Calculated properties

transition-state theory on ωB97M-V//r2SCAN+rVV10 run on hydroxylated m-HfO2(-111) (2.3 terminal OH/nm², 2.3 bridging OH/nm²), tetrakis(dimethylamido)hafnium adsorbed on a full inhibitor layer of (dimethylamino)trimethylsilane (bound by SiMe3(NMe2) + H* → SiC3H9* + C2H7N; 3.1 per nm²), surface cell area 1.31 nm² (remark: not checked against measurements; with estimated vibrations) finished: decadic logarithm of the molecular desorption rate constant in s⁻¹ at 150 °C = 11.3, decadic logarithm of the molecular desorption rate constant in s⁻¹ at 250 °C = 12.8
transition-state theory on r2SCAN+rVV10 run on bare W(110) surface, W(CO)6 adsorbed on a full inhibitor layer of aniline (bound by aniline → C6H6N* + ½ H2; 2.7 per nm²), less one molecule per cell,, surface cell area 1.48 nm² (remark: not checked against measurements; with estimated vibrations) finished: decadic logarithm of the molecular desorption rate constant in s⁻¹ at 150 °C = 12.3
transition-state theory on rev-vdW-DF2//r2SCAN+rVV10 run on bare TiN(100), tricarbonyl(trimethylenemethane)ruthenium adsorbed on a full inhibitor layer of 1,3-dimethylimidazol-2-ylidene (bound by IMe → C5H7N2* + ½ H2; 3.4 per nm²), less one molecule per cell,, 1.78 nm² cell (remark: not checked against measurements; with estimated vibrations) finished: decadic logarithm of the molecular desorption rate constant in s⁻¹ at 150 °C = 12.4
transition-state theory on r2SCAN+rVV10 run on methylated amorphous SiO2 (a model of SiOCH), with 2.8 Si-CH3 and 1.4 OH per nm², carrying the product of O-H* + Mo(cht)(CO)3 → O-Mo(CO)3(cht·H)*, H2 adsorbed, surface cell area 1.45 nm² (remark: not checked against measurements; one patch of a glass that a learned potential made; the precursor's own reaction is doubtful; the slab may have a lower form) finished: decadic logarithm of the molecular desorption rate constant in s⁻¹ at 350 °C = 13.1, decadic logarithm of the molecular desorption rate constant in s⁻¹ at 450 °C = 13.0
transition-state theory on optB88-vdW//r2SCAN+rVV10 run on bare Cu(111), tricarbonyl(1,3-cyclohexadiene)ruthenium adsorbed on a full inhibitor layer of pyridine (bound by pyridine → C5H4N* + ½ H2; 4.7 per nm²), 1.48 nm² cell (remark: not checked against measurements; with estimated vibrations) finished: decadic logarithm of the molecular desorption rate constant in s⁻¹ at 150 °C = 12.5
transition-state theory on rev-vdW-DF2//r2SCAN+rVV10 run on bare Ru(0001) surface, bis(ethylcyclopentadienyl)ruthenium adsorbed on a full inhibitor layer of 1,3-diisopropylimidazol-2-ylidene (bound by IiPr → C9H15N2* + ½ H2; 1.9 per nm²), surface cell area 1.57 nm² (remark: not checked against measurements; with estimated vibrations) finished: decadic logarithm of the molecular desorption rate constant in s⁻¹ at 150 °C = 12.7
transition-state theory on ωB97M-V//r2SCAN+rVV10 run on β-Si3N4(0001) covered with Cl (6.0 nm⁻²) and NH (6.0 nm⁻²), (cyclopentadienyl)tris(dimethylamido)hafnium adsorbed, surface cell area 1.50 nm² (remark: not checked against measurements) finished: decadic logarithm of the molecular desorption rate constant in s⁻¹ at 150 °C = 11.4, decadic logarithm of the molecular desorption rate constant in s⁻¹ at 250 °C = 12.8